Simulation summary

formula, symmetry, method, effective mass of electrons [m0]
CdCu₂SiS₂Se₂, Fmm2, mBEEF, 0.19